DFT results

| compound | symmetry | system | method | remark | energy of formation [eV/atom] | observed |
|---|---|---|---|---|---|---|
| cubic CaMn3Si4O12 | Im-3, No. 204 | - | PBE+U | - | -2.72 | - |
| trigonal CoNiCu | P3m1, No. 156 | - | DFT (r2SCAN) | doubtful: it includes the strain energy of another functional's geometry | 0.06 | - |
| KScO2 | I41/amd | - | MACE-MPA-0+D3(BJ) (machine-learned potential) | - | -2.67 | - |
| trigonal Ti3S2Se4 | P-3m1, No. 164 | - | PET-OMAD-S (machine-learned potential) | doubtful: it includes the strain energy of another functional's geometry | -1.22 | - |
| monoclinic Cd2Sn2AsP3 | Cm, No. 8 | - | DFT (r2SCAN) | - | -0.15 | - |
| sapphire (aluminum(III) oxide) | - | - | MACE-MPA-0 (machine-learned potential) | - | -3.17 | formation enthalpy = -1675.7 kJ/mol (rhombohedral, 298 K) |
| tetragonal Fe4PbGe6 | I-42m, No. 121 | - | DFT-PBE | - | -0.01 | - |
| trigonal InGaAlSb3 | P3m1, No. 156 | - | MACE-MPA-0 (machine-learned potential) | - | -0.13 | - |
| Ru2FeSn | Fm-3m | - | DFT-PBE | doubtful | 0.01 | - |
| Ru3AgS3 | P63/m | - | DFT-PBE | doubtful: it includes the strain energy of another functional's geometry | 0.00 | - |
| tetragonal Fe2Co2Pd | I4mm, No. 107 | - | DFT (LDA) | - | 0.06 | - |
| tetragonal Cu2CdO4 | I41/amd, No. 141 | - | DFT (LDA) | doubtful | -0.89 | - |
| orthorhombic MgZn2S2Te | Imm2, No. 44 | - | DFT-PBE | - | -0.80 | - |
| trigonal ordered Sc0.5Ga0.5N | P3m1, No. 156 | - | DFT-PBE | doubtful: it includes the strain energy of another functional's geometry | -1.17 | - |
| tetragonal HgInGaTe4 | I-4, No. 82 | - | DFT (LDA) | doubtful: it includes the strain energy of another functional's geometry | -0.22 | - |
| AlTaS2Se2 | - | atomically thin sheet | DFT-PBE | - | -0.82 | - |
| monoclinic Sn4Si3C | Pm, No. 6 | - | rev-vdW-DF2 | - | 0.29 | - |
| hexagonal zinc monoselenide | - | - | MACE-MPA-0+D3(BJ) (machine-learned potential) | - | -0.69 | ZnSe (F-43m): formation enthalpy = -39.9 kcal/mol |
| tetragonal Li2Be2CTe | P4mm, No. 99 | - | PBE+D3 | doubtful: it includes the strain energy of another functional's geometry | -0.12 | - |
| In3AlGa2Sb6 | P31m | - | PET-OMat-S (machine-learned potential) | - | -0.11 | - |
| trigonal Ge2SbAlTe5 | P3m1, No. 156 | - | rVV10 | - | -0.16 | - |
| trigonal VSnSe4 | P-3m1, No. 164 | - | DFT (r2SCAN) | doubtful: it includes the strain energy of another functional's geometry | -0.56 | - |
| orthorhombic Zr3SiO8 | Cmmm, No. 65 | - | DFT-PBE | doubtful: it includes the strain energy of another functional's geometry | -3.09 | - |
| orthorhombic Ag5CuBi2 | Pmm2, No. 25 | - | PET-MAD-S 1.6 (machine-learned potential) | - | 0.13 | - |